We ran optB86b-vdW on Sn5Ge4Si [I-4] and found that its density of states within about 0.4 eV of the Fermi energy is 0.064 states/eV per atom and its excess enthalpy over a mechanical mixture of I-4 Ge9Si and I-4 Sn9Si is 25.75 meV atom⁻¹.